Calculated properties

When the reaction Rh(acac)3(g) + 69/2 O3(g) → Rh(s) + 15 CO2(g) + 69/2 O2(g) + 21/2 H2O(g) (acac: acetylacetonate) is calculated with RPBE//rev-vdW-DF2 (remark: this method missed its lab check, putting depositions too far uphill), the electronic contribution to the reaction energy is -121.88 eV, the reaction free energy at 200 °C with each gas at 1 bar is -138.47 eV, the reaction free energy at 300 °C with each gas at 1 bar is -142.00 eV and the reaction free energy at 400 °C with each gas at 1 bar is -145.45 eV.
We ran DFT-r2SCAN on an O atom (bonded to 1 Ga and 3 Zn; 2.40 Å from the defect) at two interstitial H from a split H2 (charge 0; as one H on metal and a hydroxyl; the metals nearest to either H are Zn at 1.7 Å, Zn at 1.8 Å, Ga at 2.3 Å, Zn at 2.5 Å and In at 2.7 Å) in amorphous InGaZnO_x (In/Ga/Zn molar ratio 1/3/6) (remark: such values missed their lab check; a learned potential made the glass) and found that its ¹⁷O C_Q is -3.14 MHz and its η (EFG) is 0.46.
We ran PBEsol on HSE06 geometries on the Zr_Hf–Ca_Hf pair in m-hafnia (charge -1, spin 1/2, about C1 symmetry, nucleus: Hf with 7 O at 2.03 to 2.27 Å, 3.99 Å from the atom with the most spin) (remark: this charge is never the stable one) and found that its Voronoi atomic spin population ρ is 0.007 electrons.
When a surface Zn atom (bonded to 3 O, and to O of the adsorbate; 0.1 Å above the adsorbate-free surface's top heavy atom) beside intact adsorbed HCOOH on bare wurtzite ZnO(10-10) surface (coverage 0.75 × 10¹⁴ cm⁻²) is calculated with HSE06 ΔSCF on r2SCAN+rVV10 geometries (remark: at best metastable, as a reacted form is lower), the E_B(Zn 2p3/2) − E_B(substrate Zn 2p3/2) is 0.08 eV.
When an O atom (neighbours Ga at 1.83 Å (which has 4 O), Zn at 1.90 Å (4 O), Zn at 1.96 Å (5 O)) in amorphous gallium zinc oxide with an atomic Ga:Zn ratio of 1:2 (defect-free, melt-quenched sample 3, broadened by 1 eV, energy scale aligned to the experimental peak of ZnO) is calculated with LAK with a full core hole on r2SCAN geometries (remark: not checked against measurements; a learned potential made the glass), the X-ray absorption cross-section σ at O K-edge peak 1 of 3 is 1.17 Mb, the X-ray absorption cross-section σ at the 2nd of 3 O K-edge peaks is 0.51 Mb and the O K-edge NEXAFS cross section at the 3rd of 3 maxima is 0.41 Mb.
When a Ge dangling bond (backed by two Ge and one O) near the interface of Al2O3 on Ge(001) (0.3 Å into the Ge from interface 2, the lower (001) face of Ge against Al2O3, total charge 0, reaction: Ge-H + H′2 → Ge-H′ + HH′) is calculated with DFT-HSE06 (remark: one path at one site in one model; more than one step, with one saddle converged; not checked against measurements), the activation energy of the forward reaction is 1.79 eV and the backward barrier is 1.79 eV.
When an O atom (bonded to 3 In and 1 Ga; 3.05 Å from the defect) at an O vacancy holding one H (charge -1; as H on metal; the missing O was bonded to 2 In and 1 Ga; nearest metals In at 1.9 Å, In at 1.9 Å, Ga at 1.9 Å, In at 3.3 Å and Ga at 3.5 Å) in amorphous In-Ga oxide (In:Ga = 1:2) is calculated with HSE06 on r2SCAN geometries (remark: such values missed their lab check; a learned potential made the glass; metals trap two of the electrons, and in HSE06 such forms are almost never as stable as charge +1), the ¹⁷O C_Q is 2.74 MHz.
We ran DFT-r2SCAN on an unsupported (0001) film with a thickness of 0.7 nm, made of hexagonal titanium (P63/mmc) (3-atomic-layer-thick film) (remark: magnetic here, unlike the bulk, perhaps spuriously; functionals differ widely on its moments) and found that its highest atom-resolved magnetic moment is 0.97 μB, its lowest site magnetic moment (largest moment taken as positive) is -0.24 μB and its signed sum of atomic magnetic moments in the 3-atom cell is 1.70 μB.
We ran LAK on r2SCAN geometries on an O atom (bonded to 3 Ga; 1.75 Å from the defect) at interstitial H (charge +1; as a hydroxyl; nearest metals Ga at 2.4 Å, In at 2.6 Å, Ga at 2.7 Å, Ga at 3.1 Å and Ga at 3.2 Å) in amorphous In-Ga-Zn oxide (In:Ga:Zn = 3:2:1) (remark: such values missed their lab check; a learned potential made the glass; includes a lasting rearrangement of the glass) and found that its ¹⁷O C_Q is 3.86 MHz.
We ran DD-PBE0 on r2SCAN geometries on an added Ca atom in a-Si:H (H content 10 at.%) (q = +2, midgap Fermi level, mean over the most stable site in each supercell) (remark: not checked against measurements; a learned potential made the glass; the glass settled further in some cells) and found that its solution energy referenced to the isolated Ca atom is -2.96 eV.
When antipolar o-Hf0.5Zr0.5O2 (Pbca) with 6.25% Er cation substitution compensated by 1.56% vacancies on the O sublattice (polar-phase (001) in-plane lattice, ε_∥ = 0%, this phase in its lowest-energy epitaxial orientation, single quasirandom Hf15Zr15Er2O63 supercell) is calculated with DFT-r2SCAN (remark: not checked against measurements), the pseudocubic lattice parameter, shortest axis is 5.065 Å, the intermediate pseudocubic lattice parameter is 5.094 Å and the pseudocubic long-axis length is 5.277 Å.
When a V_N–2H complex near the interface of Si3N4 on the polar GaN faces (at a depth of 6.0 Å in GaN, measured from interface 2 between its N face (000-1) and Si3N4) is calculated with DFT-r2SCAN (remark: one site in one model; its depth differs with its charge; this method missed its lab check), the r(N-H) at charge +3 is 1.016 Å, the harmonic-approximation N-H stretch wavenumber ν̃ at q = +3 is 3501 1/cm, the anharmonic N-H stretch wavenumber, charge state +3 is 3360 1/cm, the harmonic ω(N-D) at charge state +3 is 2558 1/cm and the ν_anh(N-D), charge +3 is 2482 1/cm.
When the reaction P=O + H2 → P(H)-OH of one molecule with one P=O bond in borophosphosilicate glass with a 3:2:14 molar ratio of boron to phosphorus to silicon (model composition Si28B6P4O75) (at one 1.45 Å bond picked for a low product, with the attacked P bonded to 4 O, and the double bond's O to 1 P, with the molecule beside it, before it reacts) is calculated with r2SCAN+rVV10 (remark: the glass is a bond-switching model), the distance between the attacked P and the O of the double bond is 1.45 Å, the distance between the attacked P and the attacking H of the molecule is 2.83 Å, the internuclear distance r between the attacking and transferred H atoms of the molecule is 0.74 Å and the r(O···H), double-bond O to transferred H is 2.42 Å.
We ran DFT-PBEsol on the band of the symmetric C-H stretch of CH3 bonded to C (2 modes per cell) at the reacting site after the step Ru(dmbd)(CO)3 → Ru(dmbd)(CO)2* + CO* (dmbd = 2,3-dimethylbutadiene) on adsorbate-free W(110) (in-plane cell area of 1.1 nm²) (remark: such values missed their lab check in r2SCAN+rVV10; the product may have lower forms) and found that its harmonic freq. (intensity-weighted avg.) is 2927 1/cm.
We ran RPBE ΔSCF on r2SCAN+rVV10 geometries on an O atom (bonded to C, and to Pt of the surface) of intact adsorbed acetic acid on adsorbate-free Pt(111) (coverage 0.94 × 10¹⁴ cm⁻²) and found that its O 1s binding energy (referenced to the Fermi level, calibrated to one measured line) is 531.78 eV.
We ran HSE06 on r2SCAN geometries on an O atom (bonded to 2 In and 1 Ga; 2.92 Å from the defect) at an O vacancy (charge 0; the missing O was bonded to 2 In and 1 Ga; nearest metals Ga at 1.7 Å, In at 1.9 Å, In at 2.4 Å, In at 3.0 Å and Ga at 3.1 Å) in amorphous indium gallium oxide with an atomic In:Ga ratio of 2:1 (remark: such values missed their lab check; a learned potential made the glass) and found that its ¹⁷O C_Q is 5.62 MHz.